Pd6AuAl (I41/amd) was studied in r2SCAN, where its rigidity modulus equals 41 GPa and its Young's modulus E equals 114 GPa.
Within r2SCAN, HfSnO₄ (Amm2, orthorhombic) is found to have a rigidity modulus of 103 GPa and a Young's modulus E of 266 GPa.
Cr2RhO6 (P42/mnm) was studied in r2SCAN, where its rigidity modulus equals 114 GPa and its Young's modulus E equals 297 GPa.
Within r2SCAN, NiGaGe (R3̄m, rhombohedral) is found to have a rigidity modulus of 38 GPa and a Young's modulus E of 104 GPa.
Within r2SCAN, Cu₂SO₄ (Fddd, orthorhombic) is found to have a rigidity modulus of 23 GPa and a Young's modulus E of 60 GPa.
Within PBEsol, Zr₅In₂B₈ (P6̄m2, hexagonal) is found to have a rigidity modulus of 77 GPa and a Young's modulus E of 201 GPa.
Within r2SCAN, Y₃Pt₄Ge₆ (P2₁/m, monoclinic) is found to have a rigidity modulus of 40 GPa and a Young's modulus E of 108 GPa.
TlAgCd₂Se₄ (I4̄2m, tetragonal) was studied in r2SCAN, where its rigidity modulus equals 13 GPa and its Young's modulus E equals 37 GPa.